Simulation summary

Crystal, Space group, Theory, Energy of formation [eV per atom]
KNaO4S, "Cc, monoclinic", r2SCAN meta-GGA, -1.99
BiCdSe2Br, Pnma, GGA-PBE, -0.56
MgO4SrTi, "Cmc2_1, orthorhombic", r2SCAN meta-GGA, -3.15
Al2CoZn, "P4_2nm, tetragonal", r2SCAN meta-GGA, -0.19